Calculated properties

[DFT-PBEsol] HfWO5 in Pmc2_1: V/N = 17.1 Å³ per atom
[DFT-PBEsol] tetragonal strontium titanium oxide: bulk modulus B0 = 182 GPa; vs experiment: SrTiO3 (cubic, Pm-3m): bulk modulus = 183 GPa (polycrystal, 293 K, isotropic average from single-crystal data)
[DFT-PBE] SrNbRu2Si2 in P4mm, substitutional Bi impurity at the Si site (site 2 of 2), 12.5% Bi: lattice parameter a = 4.123 Å, unit cell dimension c = 7.178 Å, mean distance between the dopant and its 4 nearest neighbours = 2.915 Å, ΔV_atom/V_atom = 1.261 %
[SevenNet-l3i5 (machine-learned potential)] Nb3CN2 in P-6m2: G_Hill = 152.8 GPa, VRH Young's modulus = 393.6 GPa, c11 = 483.5 GPa, c12 = 196.9 GPa, c13 = 187.1 GPa, c33 = 710.1 GPa
[DFT-r2SCAN] Ta2N (tantalum heminitride) in P-31m, (10-10) surface, 13.7 Å film: E_vac − EF = 4.15 eV
[DFT (LDA)] NbSnPtSe4S2, nanosheet (remark: doubtful: it includes the strain energy of another functional's geometry): mixing energy relative to isostructural NbSnPtS6 and NbSnPtSe6 sheets = 2.441 meV per atom
[DFT-PBE] NaNbO3 (sodium metaniobate) in R3c, (11-20) surface, 11.0 Å film: ionization energy = 6.57 eV
[DFT-PBEsol] TiAl2 in Cmmm, (010) surface, 6.1 Å film: E_vac − EF = 4.31 eV
[DFT-PBE] Au3AgIn(11-20) surface in P3m1, 9.2 Å film: average distance from each atom to its closest neighbor = 2.788 Å, slab thickness d between the centres of the outermost atoms = 6.979 Å, shortest interatomic distance = 2.745 Å
[DFT-r2SCAN] Co3Cu3Cd2N2 in P-4m2 (remark: doubtful: it includes the strain energy of another functional's geometry): formation energy from the elements = 0.18 eV per atom
[LAK] BiSbS3, substitutional Sn impurity at the Bi site in a sheet, 1 in 4 (remark: doubtful: it includes the strain energy of another functional's geometry): substitutional energy = 0.47 eV
[DFT-PBE] Ca3Cu2O4Cl2 in I4/mmm, (101) surface, 11.5 Å film: surface formation energy = 0.71 J/m2